First-principles data

PBEsol run on tetragonal FeNb2O3 (P4/mmm) finished: energy of formation = -1.81 eV/atom
r²SCAN run on orthorhombic HgZn2Si3As6 (Fdd2) finished: shear modulus = 44 GPa, Young's modulus = 110 GPa